At the r²SCAN+rVV10 level, BaGe2PN5 (space group Pna21, no. 33) shows a bulk elastic modulus of 145 GPa.

According to r²SCAN, TaW2 (space group P-3m1) has a bulk elastic modulus of 280 GPa.

At the r²SCAN level, beta-Lu2Si2O7 shows a bulk elastic modulus of 160 GPa.

At the r²SCAN+rVV10 level, Ge(SO4)2 (space group C2/c, no. 15) shows a bulk elastic modulus of 20 GPa.